{"formula": "dimerized Si(100) (2×1) with one Si-Cl bond on every dimer atom vs. a-SiO₂ with [OH] = 4.1 nm⁻²", "case": "initial uptake of MoOCl4 with no inhibitor, p_precursor = 10 Pa", "xc": "transition-state theory on HSE06-D3(BJ)//r2SCAN+rVV10 (no better than guessing on published processes)", "remark": "r2SCAN+rVV10 missed its lab check on sticking probabilities; first steps on ideal surfaces, not a film's selectivity; one patch of a glass that a learned potential made; the limits are for a further step that takes 1 s or no time; the slab has a lower form; this approach missed its lab check on selectivity; uptake on Cl-terminated Si may be too low", "lower-limit uptake-rate ratio of chlorine-passivated silicon to SiO₂ at 250 °C (log10 scale)": -17.4, "lower-limit uptake-rate ratio of chlorine-passivated silicon to SiO₂ at 400 °C (log10 scale)": -16.1, "lower-limit uptake-rate ratio of chlorine-passivated silicon to SiO₂ at 550 °C (log10 scale)": -15.2, "high end of the range of log10(rate of uptake on Si with Cl termination / rate on SiO₂) at 250 °C": -10.6, "high end of the range of log10(rate of uptake on Si with Cl termination / rate on SiO₂) at 400 °C": -8.2, "high end of the range of log10(rate of uptake on Si with Cl termination / rate on SiO₂) at 550 °C": -6.7}